DFT results

zincblende MgSe in F-43m
functional: DFT (PBEsol)
formation enthalpy: -1.21 eV per atom
measured: MgSe (phase not stated): formation enthalpy = -65.2 kcal/mol (298 K)

Cd4 S1 Se2 Te1 in Pm
functional: DFT (PBE)
volume: 30.4 Å³ per atom

Ga1 In4 Sb5 in I-4m2
functional: PET-OMAD-S (machine-learned potential)
incompressibility: 42 GPa

RbIF2 in R-3m
functional: DFT (PBE)
me*: 1.45 m₀